Simulation summary

Compound & Symmetry & Functional & ΔE$_f$ [eV per atom] \\
\hline
Zn$_5$Se$_2$Te$_3$ & I$\bar{4}$m2, No. 119 & r²SCAN & -0.7 \\